{"compound": "PuLi2K2Se4", "space_group": "C2/m", "method": "r2SCAN+rVV10", "band centre from the valence band top (filled shells, Se 4p) [eV]": -1.51}
{"compound": "AmNa2IO6", "space_group": "R-3", "method": "r²SCAN", "magnetisation [T]": 0.52}
{"compound": "Sn3Ca7N2", "space_group": "Cmmm", "method": "r²SCAN", "reflectance (450 nm) [%]": 40, "reflectance (550 nm) [%]": 39, "reflectance (633 nm) [%]": 38, "reflectance (650 nm) [%]": 36}
{"compound": "PtCd2Na3O6", "space_group": "C2/m", "method": "r²SCAN", "states at Fermi level with spin-orbit coupling [per eV per atom]": 0.49}
{"compound": "Au2Pd2Zr", "space_group": "C2/m", "method": "r²SCAN", "interband ε2 (3 eV)": 16, "interband ε2 (5 eV)": 8.1}
{"compound": "ordered Hf0.5Ti0.5Si2", "space_group": "Amm2", "method": "r²SCAN", "mean Bader basin volume (Hf) [Å³]": 13.3, "mean Bader basin volume (Ti) [Å³]": 9.9, "mean Bader basin volume (Si) [Å³]": 17.0}
{"compound": "rock-salt VN", "space_group": "Fm-3m", "method": "r²SCAN", "permittivity at 633 nm (ε1)": 2.0, "permittivity at 633 nm (ε2)": 10}
{"compound": "CoRbCsI4", "space_group": "P21/m", "method": "r2SCAN+U+rVV10", "sizes of spin moments (with spin-orbit coupling, Co) [μB]": 2.57}